Calculated properties

formula & symmetry & system & functional & remark & result \\
\hline
uncovered (111) face of rhodium & - & C atom (in CO; bonded to O, and to 3 Rh of the surface) of reacted Cr(CO)6 (split into C4CrO4 (on Rh) and 2 × CO (on Rh)), areal coverage of 1.01 per square nanometer & r2SCAN ΔSCF on r2SCAN+rVV10 geometries & not checked against measurements; other products may be lower & C 1s CLS with the bare substrate's work function added, vs. gaseous Cr(CO)6 (C site bonded to O and Cr) -3.19 eV; initial-state part of the C 1s shift (relative to C bonded to O and Cr in gaseous Cr(CO)6, after adding the adsorbate-free surface's work function) -0.33 eV; final-state (screening) part of the C 1s shift (relative to C bonded to O and Cr in gaseous Cr(CO)6, after adding the adsorbate-free surface's work function) -2.86 eV \\
(101)-oriented alpha-cristobalite SiO2 with 4.9 Q3 Si-OH surface sites per nm² & - & band of the Si-O stretch of OH bonded to Mo and Si (one mode per cell) at the reacting site after the step O-MoOCl3* + H → O-MoOCl2* + HCl (earlier: MoOCl4 binds at O-H and loses Cl as HCl), cell covering 1.6 square nanometres & DFT-PBEsol & such values missed their lab check in r2SCAN+rVV10; the product may have lower forms; less sure, as it couples to atoms that were held & harmonic wavenumber 820 1/cm \\
silicon–oxygen bond rupture by the combined action of HF and HCl in water for the Si(CH3)(OH)2–OSi(OH)3 cluster representing a low-k organosilicate & - & extra explicit H2O: 3, etchant: 1 mol/L, preassociated, mechanism: associative & r2SCAN-D4/SMD//B3LYP-D4 & this method missed its lab check; the change with temperature is unreliable & log10 of the Eyring rate constant per bond (s⁻¹) at 80 °C and 1 M preassociated etchant 5.1 \\
MoP & P-6m2, hexagonal & vacancy-assisted La migration, Mo-site substitutional–vacancy pair, vacancy also on the Mo site & DFT-r2SCAN & this method missed its lab check; a structure wasn't relaxed in its final electronic state; a saddle isn't fully relaxed; an upper bound & extrinsic diffusion activation energy (fixed vacancy concentration) 3.48 eV \\
CH2NH adsorbed on Al/Ru-terminated RuAl(110) & - & - & rev-vdW-DF2 & this method missed its lab check on binding energies & Gibbs adsorption energy within the harmonic approximation at 200 °C and 10 Pa -0.63 eV; Gibbs adsorption energy within the harmonic approximation at 300 °C and 10 Pa -0.36 eV; Gibbs adsorption energy within the harmonic approximation at 400 °C and 10 Pa -0.09 eV \\
cubic AlP & - & P-site B (BP), neutral defect with 2 unpaired electrons & DFT-PBEsol & rough, as its electronic state depends on the k-points & smallest eigenvalue of the on-site force-constant matrix of B 7.4 eV/Å²; on-site IFC of B (intermediate axis) 7.7 eV/Å²; on-site IFC of B (stiffest axis) 12.5 eV/Å² \\
Al(CH3)3* → Al(CH3)2* + CH3* on N(CH3)2-precovered Mo(110) (4.5 N(CH3)2/nm²) & - & 1.12 nm² of surface per periodic cell & rev-vdW-DF2 & this method missed its lab check on clean surfaces' barriers; the layer rearranges into a higher form than its reference, and a lower one may exist; the barrier may be far too high, as the top wasn't joined to the reactant; no saddle, as the path falls straight to the products & energy of the highest point on the proposed path relative to the adsorbed reactant 1.21 eV; energy of the highest point on the proposed path relative to the gas-phase reactant 0.76 eV \\
zinc-blende BP & F-43m, cubic & B-site Sr (SrB) & r2SCAN with HSE06 band edges & not converged with the cell's size; unreliable, as a larger cell changes the relaxation energy greatly; this method missed its lab check on levels & lattice relaxation energy for hole capture by the -1 charge state 0.16 eV; ⟨ħω⟩ (h⁺ capture, initial q = -1) 52 meV \\
H-terminated Si(100)-(2×1) with one H per dimer atom & - & reaction Si-H* + BMe3 → Si-BMe2* + CH4 (ligand exchange on a hydrogen-ended surface), calculated in a cell of 1.18 square nanometers & HSE06-D3(BJ)//r2SCAN+rVV10 with a CCSD(T) cluster correction & not checked against measurements & activation energy Ea measured from the adsorbed state 1.15 eV; transition state energy ETS referenced to the non-interacting reactants 0.80 eV; activation barrier for the reverse reaction, starting from the adsorbed products 1.18 eV; overall activation energy (maximum energy increase from any state to any later state, including desorption) 1.15 eV \\
amorphous Ga-Zn oxide (Ga:Zn = 2:1) & - & O atom (bonded to 1 Ga and 2 Zn; 3.08 Å from the defect) at an O vacancy holding one H (charge +1; as H on metal; the missing O was bonded to 2 Ga and 1 Zn; nearest metals Ga at 1.9 Å, Zn at 2.0 Å, Ga at 2.5 Å, Ga at 2.5 Å and Zn at 3.5 Å) & LAK on r2SCAN geometries & such values missed their lab check; a learned potential made the glass; includes a lasting rearrangement of the glass & C_Q(¹⁷O) 3.79 MHz \\
Ti & P63/mmc, hexagonal & free-standing 2.9 nm thick (10-11) film, thickness 26 atomic layers, titanium outermost on each face, cut 0.37 Å above the subsurface layer, 300 K, current flow in the [1-210] direction, resolved by atomic-sphere projection & DFT-r2SCAN & magnetic here, unlike the bulk, perhaps spuriously; functionals differ widely on its moments & layer-resolved ballistic conductance fraction (layer 19 from the top) 4.0 %; layer-resolved ballistic conductance fraction (layer 20 from the top) 4.0 %; layer-resolved ballistic conductance fraction (layer 21 from the top) 3.9 %; layer-resolved ballistic conductance fraction (layer 22 from the top) 3.8 %; layer-resolved ballistic conductance fraction (layer 23 from the top) 3.1 %; layer-resolved ballistic conductance fraction (layer 24 from the top) 3.0 % \\
breaking of the Si-H bond of SiF3-H by HF2⁻ ions accompanied by NH4⁺ in aqueous solution & - & extra explicit H2O: 3, etchant: 1 mol/L, preassociated, mechanism: associative & PBE0-D3(BJ)/SMD//B3LYP-D4 & this method missed its lab check; no saddle was found, so a constrained structure stands in for it & Gibbs free energy of the first transition state (Si-O bond formation and H transfer) relative to the separated reactants at 25 °C 33.8 kJ mol⁻¹ \\
α-GeSe & Pnma, orthorhombic & Ge-site Pd (PdGe) & DFT-HSE06 & less sure for a partly filled d or f shell & (0/1−) charge transition level above the VBM 0.61 eV; (0/1−) charge transition level below the CBM 0.76 eV; (1−/2−) charge transition level above the VBM 0.87 eV; (1−/2−) charge transition level below the CBM 0.50 eV \\
monoclinic HfO2 & - & O-site Se (SeO), charge +1, spin 1/2, on the O site with 3 Hf at a mean 2.08 Å, about C1 symmetry, nucleus: O with 3 Hf at 2.08 to 2.16 Å, 3.02 Å from the atom with the most spin & DFT-HSE06 & this charge is never the stable one & ¹⁷O A-tensor eigenvalue of smallest magnitude -3.64 MHz; intermediate-magnitude principal value of the ¹⁷O hyperfine tensor -3.69 MHz; ¹⁷O A-tensor eigenvalue of largest magnitude -15.6 MHz; core correction A1c to the ¹⁷O Fermi-contact hyperfine coupling 3.08 MHz \\
hydroxylated monoclinic ZrO2(-111) (bridging OH density 4.5 nm⁻²) & - & band of the bend of OH bonded to Hf and two Zr (the lower in wavenumber of 2 such; one mode per cell) at the reacting site before the step O-HfCl3* + H2O → O-HfCl2(OH)* + HCl (earlier: HfCl4 binds at O-H and loses Cl as HCl), cell covering 1.3 square nanometres & rev-vdW-DF2 & not checked against measurements & infrared intensity I⊥ (per cell, field perpendicular to the surface plane) 7.7 km/mol \\
TaSi2 & P6222, hexagonal & Si-site Ga (GaSi) & DFT-r2SCAN & not checked against measurements & Ga impurity formation energy, referenced to bulk Ga and bulk Si 0.30 eV \\